DFT results

According to HSE06, NiCuSn4 (space group P4/mmm) has a D(E) averaged from about 0.2 eV below to about 0.2 eV above E_F of 0.339 states/eV per atom.
At the PBEsol level, Sr2AgZn (space group P4/mmm) shows a D(E) averaged from about 0.2 eV below to about 0.2 eV above E_F of 0.869 states/eV per atom, a G_Hill of 17.23 GPa, an E_Hill of 43.48 GPa, an elastic stiffness constant C11 of 47.93 GPa, an elastic stiffness constant C12 of 22.52 GPa and an elastic stiffness constant C13 of 21.32 GPa.